Simulation summary

- a-In–Ga–Zn–O with cation ratio In:Ga:Zn = 1:4:1, Ga atom (neighbours O at 1.92, 1.94, 1.97, 2.00, 2.03 and 2.26 Å; nearest metal Ga at 2.74 Å), pristine, quenched model 8: HSE06 ΔSCF on r2SCAN geometries (remark: not checked against measurements; a learned potential made the glass) Ga 2p BE shift vs. mean Ga BE of the defect-free film -0.10 eV
- β-Ga2O3 (No. 12), lithium-on-gallium substitution complexed with an oxygen vacancy, charge -2, on the O site with 3 Ga at 1.84 to 1.94 Å and the Ga site with 6 O at 1.94 to 2.07 Å, atom: Ga with 3 O at 1.90 to 1.95 Å and 1 Ga at 2.46 Å, 1.6 Å from the defect: PBEsol ΔSCF on r2SCAN geometries (remark: such values missed their lab check, which had only other elements) Ga 2p BE shift referenced to the same crystallographic site in the pristine host -0.93 eV, Ga 2p XPS chemical shift vs. the mean of all gallium sites in the defect-free crystal -0.87 eV